## barium calcium rhodium germanide BaCaRh₆Ge₄ in P6/mmm, #191
optB88-vdW results
enthalpy of formation: -0.49 eV per atom

## Ti₂TaRu₃ intermetallic in Cmmm, #65
optB88-vdW results
electronic DOS in a window of about ±0.2 eV centered on the Fermi energy: 0.702 states/eV per atom

## Hf₄SiN₃ in P6₃/mmc, #194, sulfur atom occupying a nitrogen lattice site (site 1 of 2), 1 in 18
r²SCAN+SOC results
remark: doubtful: the k-mesh, or the interpolation on it, may be too coarse
electronic DOS in a window of about ±0.4 eV centered on the Fermi energy: 0.356 states/eV per atom

## strontium manganese iron oxide Sr₃Mn₂FeO₉ in P3m1, #156, scandium atom occupying a strontium lattice site (site 2 of 3), 1 in 9
PBEsol+DMFT results
long-time d-shell moment in the paramagnet (maximum over sites): 3.912 μB
largest equal-time local magnetic moment of any d shell: 4.041 μB

## hafnium oxide Hf₄O in Pm-3m, #221, neutral oxygen self-interstitial, 40-atom cell, Hf-rich
DFT (r2SCAN) results
defect formation energy: 0.41 eV

## potassium gold silver oxide K₂AuAgO₄ in Amm2, #38, (010) surface, 4.3 Å film
DFT (LDA) results
E_vac − E_CBM: 2.98 eV

## BaVO₃Cl in Pnma, #62, sulfur atom occupying a chlorine lattice site, 1 in 8
DSH results
computed largest spacing between adjacent energy levels near the Fermi level: 3.369 eV
computed energy gap between occupied and unoccupied states: 3.369 eV
net magnetic moment of the simulation cell (spin only): 1 μB
maximum atom-resolved spin moment: 0.792 μB

## Mg2ZnSn5O8 in Pmm2, In substituting for Mg (site 2 of 2), 1 in 4
hybrid DFT (HSE06) results
remark: doubtful
net magnetic moment of the simulation cell (spin only): 0.250 μB
maximum atom-resolved spin moment: 0.025 μB

## Ga₃Al₅As₆Sb₂ in R3m, #160
hybrid DFT (HSE06) results
enthalpy of formation: -0.45 eV per atom

## MgYPd₄Sn₂ intermetallic in R-3m, #166, (10-10) surface, 4.0 Å film
r²SCAN+SOC results
work function: 3.51 eV

## Ca₂LaIn₉ intermetallic in P4/mmm, #123, zinc atom occupying an indium lattice site (site 4 of 4), 1 in 18
vdW-DF-C09 results
electronic DOS in a window of about ±0.4 eV centered on the Fermi energy: 0.499 states/eV per atom

## Ge3Bi2Te6 in Cm, Se substituting for Te (site 4 of 6), 1 in 18
DFT (r2SCAN) results
remark: doubtful: it includes the strain energy of another functional's geometry
substitutional energy: -0.33 eV

## calcium scandium boride CaScB₄ in P6/mmm, #191
DFT (r2SCAN) results
atomic volume: 11.1 A^3/atom

## Heusler NbNi₂Sn, neutral niobium vacancy defect, 32-atom cell
hybrid DFT (HSE06) results
remark: doubtful
electronic DOS in a window of about ±0.4 eV centered on the Fermi energy: 0.323 states/eV per atom

## Cs2MgPb in Cmcm, neutral Cs vacancy, 32-atom cell
DFT (r2SCAN) results
average outward displacement of the defect's nearest neighbors: -0.079 angstrom
maximum change in position of a host atom: 0.532 angstrom

## copper tin gallium oxide CuSn₂GaO₄ in C2/m, #12, neutral oxygen vacancy defect (next to 1 Cu, 2 Ga and 1 Sn), 32-atom cell
r²SCAN+D3(BJ)-ATM results
computed largest spacing between adjacent energy levels near the Fermi level: 0.841 eV
computed energy gap between occupied and unoccupied states: 0.841 eV